Computed values

diamond cubic elemental silicon in Fd3̄m, substitutional Se dopant complexed with a substitutional Ga dopant, net spin 0 μB at charge +1 and 1 μB at charge 0 by HISS -> configuration coordinate displacement ΔQ for the +1/0 transition 0.83 amu^½ Å, maximum atomic displacement between charge states +1 and 0 0.06 Å
4H-carborundum, Cl atom occupying a C lattice site complexed with a C antisite on the Si site, on the hexagonal site of C and the quasi-cubic site of Si, net spin 0 μB at charge +1 and 1 μB at charge 0 by DD-r²SCAN -> configuration coordinate displacement ΔQ for the +1/0 transition 1.55 amu^½ Å, maximum atomic displacement between charge states +1 and 0 0.27 Å
w-aluminium nitride, N-site vacancy complexed with a Ge atom occupying an Al lattice site, net spin 0 μB at charge 0 and 1 μB at charge -1, in a metastable form at charge 0 by HSE06 (remark: one charge is never the lowest (negative U)) -> configuration coordinate displacement ΔQ for the 0/-1 transition 1.52 amu^½ Å, maximum atomic displacement between charge states 0 and -1 0.15 Å